Simulation summary

At the rVV10 level, CuH$_4$NS$_4$W [No. 82] shows a hole mass (harmonic mean over directions) of 2.555 m_e.